GGA-PBEsol gives Ca and Ta co-doped wurtzite GaN (8.33% and 4.17% of cation sites, respectively) (cell and ions relaxed to zero stress, single Ga42Ca4Ta2N48 SQS cell) (remark: the same calculation in HSE06 missed its lab check) a calculated band gap (counting any defect levels) of 1.48 eV.
rev-vdW-DF2 gives the bond-breaking step that turns adsorbed SiFN(CH3)2 into adsorbed SiN(CH3)2 plus fluorine adatom on Ni/Si-terminated NiSi(111) (remark: not checked against measurements; the surface itself rearranges) a surface reaction energy ΔE, each adsorbate in its own cell of -0.26 eV.